DFT results

r²SCAN+rVV10 run on alpha-cristobalite SiO2 (101) surface carrying 4.9 × 10¹⁴ single silanols/cm², gain peak (mostly the antisymmetric C-H stretch of CH3 bonded to N; the 3rd highest in wavenumber of 3 such) in the infrared difference spectrum (after less before, reacting groups only, field normal to the surface, 20 cm-1 line width) of the step O-H* + HfCp(NMe2)3 → O-Hf(NMe2)3* + CpH, 1.6 nm² cell (remark: such values missed their lab check in r2SCAN+rVV10; the product may have lower forms) finished: harmonic vibrational wavenumber ν̃ = 2964 cm-1